We ran DFT (r2SCAN) on AlIn2Ba (space group Cmcm) and found that its Im ε_inter at ħω = 0.5 eV is 35, its Im ε_inter at ħω = 0.75 eV is 35, its Im ε_inter at ħω = 1 eV is 34, its Im ε_inter at ħω = 1.25 eV is 26, its Im ε_inter at ħω = 1.5 eV is 25 and its Im ε_inter at ħω = 2 eV is 28.

We ran r²SCAN+rVV10 on Bi2ZrCa (space group R-3m) and found that its Im ε_inter at ħω = 0.5 eV is 5.5, its Im ε_inter at ħω = 0.75 eV is 20, its Im ε_inter at ħω = 1 eV is 24, its Im ε_inter at ħω = 1.25 eV is 24, its Im ε_inter at ħω = 1.5 eV is 16 and its Im ε_inter at ħω = 2 eV is 7.9.

We ran DFT (r2SCAN) on NiZr3Y3Te2 (space group P-62m) and found that its Im ε_inter at ħω = 3 eV is 14 and its Im ε_inter at ħω = 5 eV is 10.

When CuNiZrHf (space group Amm2) is calculated with DFT (r2SCAN), the Im ε_inter at ħω = 3 eV is 14 and the Im ε_inter at ħω = 5 eV is 9.1.

When Al2Ni3Ti (space group P-3m1) is calculated with DFT (r2SCAN), the Im ε_inter at ħω = 0.5 eV is 81, the Im ε_inter at ħω = 0.75 eV is 39, the Im ε_inter at ħω = 1 eV is 30, the Im ε_inter at ħω = 1.25 eV is 17, the Im ε_inter at ħω = 1.5 eV is 15 and the Im ε_inter at ħω = 2 eV is 15.

We ran DFT (r2SCAN) on RuPaB4 (space group Cmmm) and found that its Im ε_inter at ħω = 3 eV is 17 and its Im ε_inter at ħω = 5 eV is 11.

We ran DFT (r2SCAN) on Ti2PdPtCu2Al2 (space group P-4m2) and found that its Im ε_inter at ħω = 3 eV is 11 and its Im ε_inter at ħω = 5 eV is 12.

When La6As3SeS2 (space group C2/m) is calculated with r²SCAN+rVV10, the Im ε_inter at ħω = 0.5 eV is 3.2, the Im ε_inter at ħω = 0.75 eV is 0.86, the Im ε_inter at ħω = 1 eV is 0.39, the Im ε_inter at ħω = 1.25 eV is 0.26, the Im ε_inter at ħω = 1.5 eV is 0.26 and the Im ε_inter at ħω = 2 eV is 1.2.

We ran DFT (r2SCAN) on InNi2Ca2 (space group Cmmm) and found that its Im ε_inter at ħω = 3 eV is 9.0 and its Im ε_inter at ħω = 5 eV is 3.5.

When AlBa2Ge3 (space group Fmmm) is calculated with DFT (r2SCAN), the Im ε_inter at ħω = 0.5 eV is 43, the Im ε_inter at ħω = 0.75 eV is 29, the Im ε_inter at ħω = 1 eV is 22, the Im ε_inter at ħω = 1.25 eV is 14, the Im ε_inter at ħω = 1.5 eV is 11 and the Im ε_inter at ħω = 2 eV is 9.9.

We ran DFT (r2SCAN) on CoTa4P (space group I422) and found that its Im ε_inter at ħω = 3 eV is 17 and its Im ε_inter at ħω = 5 eV is 12.

When Mg2Ag5Al5 (space group Pmmm) is calculated with DFT (r2SCAN), the Im ε_inter at ħω = 0.5 eV is 88, the Im ε_inter at ħω = 0.75 eV is 55, the Im ε_inter at ħω = 1 eV is 40, the Im ε_inter at ħω = 1.25 eV is 31, the Im ε_inter at ħω = 1.5 eV is 31 and the Im ε_inter at ħω = 2 eV is 25.